Crystal; Method; Remark; Acceptor level above the valence band maximum [eV]
crystal of Cu2O with sodium doping of 10^19.6 per cm³, thermally annealed at 550 °C following 600 °C growth at anion share 1 under hydrogen at 10^−0.5 bar; VASP (PBEsol); hydrogen from H2 or its compound with the anion, whichever gives it the lower chemical potential; 0.145